Task: estimate the HISS+SOC result for a (110) film of TaNiGa (about 12 Å thick).
Answer: calculated band gap 0.00 eV